{"compound": "CaH4CdO4", "system": "2D sheet", "method": "optB88-vdW", "electron affinity [eV]": 1.81}
{"compound": "W2Se3S", "system": "sheet", "method": "PBE", "remark": "doubtful", "electron affinity [eV]": 3.48}
{"compound": "SnMgO2", "system": "2D sheet", "method": "PBE0@PBE", "electron affinity [eV]": 2.33}
{"compound": "CdGeBr6", "system": "2D sheet", "method": "WC", "electron affinity [eV]": 5.35}
{"compound": "CdBrI", "system": "2D sheet, -0.8% biaxial strain in its plane", "method": "PBEsol", "remark": "doubtful", "electron affinity [eV]": 3.82}
{"compound": "HfSeS", "system": "2D sheet", "method": "LDA", "remark": "doubtful", "electron affinity [eV]": 5.41}
{"compound": "SnPtS4", "system": "2D sheet, +2% uniaxial strain along a shortest lattice vector", "method": "PBEsol", "electron affinity [eV]": 4.90}
{"compound": "WMoS4", "system": "2D sheet, +2% uniaxial strain along a shortest lattice vector", "method": "LAK", "electron affinity [eV]": 4.17}